Crystal  Symmetry  Case  Functional  Remark  Result
amorphous ternary oxide containing indium and zinc in a mole ratio of 2 to 1  -  O atom (bonded to 2 In and 2 Zn at 2.01 to 2.25 Å), no defects, quench #5  LAK on r2SCAN geometries  such values missed their lab check; a learned potential made the glass  quadrupole coupling C_Q of ¹⁷O 1.19 MHz
amorphous ternary oxide containing indium and gallium in a mole ratio of 3 to 1  -  O atom (bonded to 4 In; 2.52 Å from the defect) at interstitial H (charge -1; as H on metal; nearest metals In at 1.9 Å, In at 2.0 Å, Ga at 2.7 Å, In at 3.2 Å and In at 3.2 Å)  LAK on r2SCAN geometries  such values missed their lab check; a learned potential made the glass; usually not the lowest form at this charge; includes a lasting rearrangement of the glass  quadrupole coupling C_Q of ¹⁷O 2.47 MHz
theta-Al₂O₃  -  nitrogen on the oxygen site complexed with gallium on the aluminum site, lowest formation energy configuration for each q  DD-r2SCAN  not checked against measurements  transition level above valence band (+1/0) 2.13 eV; pressure coefficient of the transition level's height above the valence band (+1/0) -8 meV/GPa; pressure coefficient of the transition level's depth below the conduction band (+1/0) 53 meV/GPa
Si-I  -  nitrogen at an interstitial site complexed with arsenic on a lattice site, total magnetic moment 0 μB for q = +2 and 1 μB for q = +1  HSE  one charge is never the lowest (negative U); the pair isn't bound at some charges; such barriers missed their lab check, and real ones can be far lower  classical capture barrier from the configuration-coordinate curves (hole capture at charge +1) 0.01 eV; Marcus capture barrier (hole capture at charge +1) 0.02 eV
amorphous Zn2SiO4  -  reaction Si-O + NH3 → Si-NH2 + H-O of one molecule with one Si-O bond, at one 1.64 Å bond picked as typical, with the attacked Si bonded to 4 O, and the leaving O to 1 Si and 2 Zn at angles of 121° and 125° to the bond  r2SCAN+rVV10  this method missed its lab check on reaction energies; a learned potential made the glass; other bonds change too; the search is unsure in glasses with a metal  reaction energy (from the free gas and the empty glass, negative if favourable) 1.20 eV
individual Au atom on the (111) surface of Rh  -  -  GGA-PBEsol  -  distance to the nearest Rh atom (at its lowest site) 2.64 Å; height above the clean surface's outermost atom (at its lowest site) 2.13 Å; Bader charge (at its lowest site) -0.15 e; magnitude of its Hirshfeld spin moment (at its lowest site) 0.00 μB; energy in the hcp hollow less that in the fcc hollow 0.057 eV
InAl3As4  P-43m  interstitial F, an ordered alloy, in the growth that favours it most, with chemical potentials relative to the elements of -4.75 eV for F  r2SCAN with HSE06 band edges  a lower state may be missing; not checked against measurements  formation energy with Fermi level at valence band top (charge +1) 2.21 eV; formation energy with Fermi level at valence band top (charge -1) 2.70 eV; formation energy with Fermi level in mid gap 1.62 eV
low-density amorphous InGaZnO₄ (5.24 g/cm³)  -  O atom (neighbours Ga at 1.82 Å (which has 4 O), Ga at 1.85 Å (4 O), Zn at 1.94 Å (4 O)), melt-quench model no. 7, without defects, 1 eV smearing, energy calibration from the experimental ZnO peak position  LAK with a full core hole on r2SCAN geometries  not checked against measurements; a learned potential made the glass  peak cross-section of the O K-edge absorption (1st of 2 peaks) 1.10 Mb; peak cross-section of the O K-edge absorption (2nd of 2 peaks) 0.99 Mb